First-principles data

| formula | space group | method | result |
|---|---|---|---|
| TlBiTe<sub>2</sub> (thallium bismuth telluride) | R3m, No. 160 | PET-OMat-S (machine-learned potential) | wavenumber of the lowest-lying optical phonon at the Brillouin zone centre (negative if imaginary) 30.05 cm-1 |
| AuGaSe<sub>2</sub> | I-42m, No. 121 | RS-DDH | theoretical band gap 2.15 eV |
| RhCu<sub>5</sub> | P4/mmm, No. 123 | SevenNet-l3i5 (machine-learned potential) | wavenumber of the lowest-lying optical phonon at the Brillouin zone centre (negative if imaginary) 89.75 cm-1 |
| BaCuGe | P6<sub>3</sub>/mmc, No. 194 | r²SCAN+rVV10 | DOS near E<sub>F</sub> (about ±0.2 eV) 0.683 states/eV per atom |